Simulation summary

| Crystal | Symmetry | Theory | Remark | Energy of formation [eV per atom] |
|---|---|---|---|---|
| TiNb3Ru | R3m | MS0 | - | -0.22 |
| MoTaN$_2$ | Cmc2$_1$ | PET-OMAD-S (machine-learned potential) | - | -0.99 |
| AlRh$_2$Mo | P4/mmm | GGA-PBEsol | - | -0.63 |
| Al$_5$Cu$_4$Rh | P4/m | r²SCAN | - | -0.43 |
| Ir$_3$Co$_2$Ti$_3$ | P$\bar{6}$2m | PET-OMat-S (machine-learned potential) | - | -0.53 |
| Hg3ZnSe4 | I-42m | revTPSS | doubtful: it includes the strain energy of another functional's geometry | -0.26 |
| NaGaTe2 | P-3m1 | r²SCAN | - | -0.56 |
| RuTiTe | F$\bar{4}$3m | r²SCAN | - | -0.69 |
| AlCuS$_2$ | P4$_2$/m | r²SCAN+D4 | - | -0.84 |
| Ru$_3$Nb$_2$Ti | P4/mmm | BEEF-vdW | - | -0.39 |
| AgRbCsSb | Ama2 | r²SCAN | - | -0.49 |
| TiCa$_2$GeO$_6$ | Fm$\bar{3}$m | HSE06 | doubtful: it includes the strain energy of another functional's geometry | -2.82 |
| Sr2CaZn | P4mm | r²SCAN+rVV10 | - | -0.08 |
| Ni$_2$ZrMg | P4/mmm | LDA | - | -0.31 |
| Rb$_3$BrI$_2$ | P$\bar{3}$m1 | HSE06 | - | -1.78 |
| ScKTe$_2$ | R$\bar{3}$m | RPA@r²SCAN | - | -1.46 |
| Zn$_3$Cd$_3$S$_2$Te$_4$ | Cm | MACE-MPA-0 (machine-learned potential) | - | -0.51 |
| CGeSi | C2/m | HSE06 | doubtful: it includes the strain energy of another functional's geometry | 0.40 |
| Rh$_2$Zr | Fd$\bar{3}$m | LDA | doubtful: it includes the strain energy of another functional's geometry | -0.60 |
| Sn$_2$NiCuPd | P3m1 | optB86b-vdW | - | -0.19 |
| Zn$_2$RuCa | P4/mmm | r²SCAN | - | -0.09 |
| BiMgRbCl$_6$ | P312 | GGA-PBEsol | - | -1.59 |
| TlNa$_2$Cl$_3$ | Immm | HSE06 | - | -1.61 |
| L21 InAg$_2$La | - | r²SCAN | - | -0.40 |
| Sr$_2$Ag$_2$LiNaS$_4$ | Cm | r²SCAN | - | -1.45 |
| Co$_2$Mn$_2$YLaP$_4$ | C222 | r²SCAN | - | -0.94 |
| SnZnCa | P6$_3$/mmc | optB88-vdW | - | -0.55 |
| Cu$_4$SrAs$_2$ | R$\bar{3}$m | LDA | - | -0.37 |
| TiRb$_2$Br$_2$Cl$_4$ | I4/mmm | GGA-PBEsol | - | -1.81 |
| Rh$_3$Ca$_2$P | R$\bar{3}$m | r²SCAN+D3(BJ) | - | -0.82 |
| In$_7$PAs$_6$ | R3m | PET-OMat-S (machine-learned potential) | - | -0.23 |
| Sn$_2$Se$_3$Te | P3m1 | HSE06+D3(BJ) | - | -0.34 |